heavily tellurium-doped GaSb (F-43m, 1.1×10²¹ dopant atoms/cm³ on 6.25% of the antimony sites), periodically repeated neutral impurity, at the pure host's r2SCAN+rVV10 lattice constants, SOC not included | HSE06 on r²SCAN geometries (remark: not checked against measurements) | dopant scattering potential for electrons (rms matrix element times cell volume, between states 1.03 Å⁻¹ apart and 0.17 eV from the band edge) 42 eV Å³
P-substituted In2O3 (Ia-3, 3.12% of In atoms replaced, dopant density 9.5×10²⁰ cm⁻³), periodically repeated neutral dopants, site with 6 O neighbors and point symmetry 2, r2SCAN lattice constants of the pristine host, no SOC | TASK on r²SCAN geometries (remark: not checked against measurements) | dopant scattering potential for electrons (rms matrix element times cell volume, between states 0.62 Å⁻¹ apart and 1.21 eV from the band edge) 12 eV Å³